Calculations on Ba4CaTa3O12 (barium calcium tantalum oxide) (space group Im-3m) with r2SCAN+D3(BJ) yield a DOS within ~0.4 eV of EF of 0.248 states/eV per atom.
Calculations on a Ni-for-Co substitution (Ni(Co)) (next to 4 Sc and 4 Zr) in Sc2ZrCo3 intermetallic (space group P-3m1) (1 in 18) with PBEsol (remark: doubtful) yield a DOS within ~0.4 eV of EF of 0.644 states/eV per atom, a total magnetic moment per cell of 6.581 μB and a largest atomic spin magnetic moment of 0.674 μB.
With BEEF-vdW, we obtain for a Ga-for-Al substitution (Ga(Al)) in Pt7Al intermetallic (space group Fm-3m) (1 in 4) a DOS within ~0.4 eV of EF of 1.054 states/eV per atom.
With r2SCAN, we obtain for Mn substituting for Ru in RuZnSn4 (space group I4/mcm) (1 in 4) (remark: doubtful: the k-mesh, or the interpolation on it, may be too coarse) a DOS within ~0.4 eV of EF of 0.180 states/eV per atom.
With r2SCAN, we obtain for LaYMn4Si4 (lanthanum yttrium manganese silicide) (space group P4/mmm) a DOS within ~0.4 eV of EF of 0.571 states/eV per atom, an electron spin polarization in an energy window around EF of -30.11 % and a largest atomic spin magnetic moment of 2.468 μB.
Calculations on LaZr7Si4 (lanthanum zirconium silicide) (space group Imma) (far pair) with r2SCAN+SOC yield a DOS within ~0.4 eV of EF of 0.691 states/eV per atom and a pairwise interaction energy ΔE_int (positive = repulsive) of -0.147 eV.
Calculations on a Co-for-Pd substitution (Co(Pd)) (site 4 of 5) in NbFePd14 intermetallic (space group P4/mmm) (1 in 28) with BEEF-vdW yield a DOS within ~0.4 eV of EF of 0.965 states/eV per atom, an electron spin polarization in an energy window around EF of -17.18 %, a total magnetic moment per cell of 10.4 μB and a largest atomic spin magnetic moment of 3.194 μB.
Calculations on IrCoCuSi (iridium cobalt copper silicide) (space group F-43m) with HSE06 yield a DOS within ~0.4 eV of EF of 0.273 states/eV per atom.